Simulation summary

Task: estimate the HSE03 result for MnTaSe₂Te₂ [P6̄m2, No. 187] (remark: not the ground state).
Answer: theoretical band gap Eg 0.00 eV